Calculated properties

With r2SCAN meta-GGA, we obtain for Rb2Si4O9 (space group P-1) a ΔH_f of -2.84 eV atom⁻¹. As measured, Rb2Si4O9 (phase not stated) has a formation enthalpy of -980.8 kcal/mol (single crystal, 298 K). Calculations on orthorhombic YTa₂NbO₆ (space group Ama2, #40) with Boltzmann equation in r2SCAN yield a relative coherence contribution to the lattice thermal conductivity at 300 K (BTE, r2SCAN) of 0.77 %, a ratio of maximum to minimum directional lattice thermal conductivity at 300 K from the Boltzmann transport equation with the r2SCAN functional of 3.23, a lattice thermal conductivity along the least conductive direction at 300 K (BTE, r2SCAN) of 9.08 W/m-K, an average phonon broadening relative to mode frequency at 300 K from the BTE with the r2SCAN functional of 0.45 % and a r2SCAN direction-averaged lattice thermal conductivity κ_L at 300 K of 22.4 W/m-K. Calculations on the (510) monoclinic Ti₅N₂ surface (space group C2/c, #15) with r2SCAN meta-GGA yield an E_vac − E_F of 4.12 eV. Calculations on the (404̄1) rhombohedral ZrNb₆ surface (space group R3̄, #148) with r2SCAN meta-GGA yield an E_vac − E_F of 3.93 eV. With r2SCAN meta-GGA, we obtain for the (001) orthorhombic RuAsP surface (space group Pmn2₁, #31) a surface formation energy of 1.57 J/m2. With HSE06 hybrid DFT, we obtain for orthorhombic Cd₂GaSbS₂ (space group Cmc2₁, #36) a calculated energy gap of 1.70 eV. Calculations on the (10-11) surface of CsNaY3(O2)F9 (space group P-6m2) with r2SCAN+rVV10 yield a surface formation energy of 0.78 J/m2. With r2SCAN meta-GGA, we obtain for orthorhombic CaRh₂O₄ (space group Pnma, #62) (temperature: 300) a phonon thermal conductivity κ_ph in the direction where it is highest, from the Boltzmann equation with r2SCAN at 300 K of 24.96 W/m-K, a κ_L (avg., isotopically pure, 300 K, r2SCAN-BTE) of 14.63 W/m-K, a four-phonon scattering rate of heat-carrying phonons normalized to their total rate at 300 K (Boltzmann equation, r2SCAN functional) of 19.7 %, a κ-weighted median phonon MFP (r2SCAN, BTE, 300 K) of 51.1 nm, a lattice thermal conductivity along the a axis at 300 K from the Boltzmann transport equation with r2SCAN of 7.46 W/m-K and a κ_L along b at 300 K (r2SCAN, phonon BTE) of 24.96 W/m-K. Calculations on tetragonal Na₂LiAu₂Sn₂ (space group P4̄m2, #115) with r2SCAN meta-GGA yield a bulk modulus B of 52 GPa. With r2SCAN meta-GGA, we obtain for trigonal Ni₂Be₃Ge (space group P3̄m1, #164) a bulk modulus B of 169 GPa. With r2SCAN meta-GGA, we obtain for tetragonal Ba₂TaMoO₆ (space group P4/mmm, #123) a volume per atom of 13.7 Å³ per atom. Calculations on orthorhombic BeGaAsTe (space group Pmn2₁, #31) with r2SCAN+rVV10 yield a bulk modulus B of 67 GPa.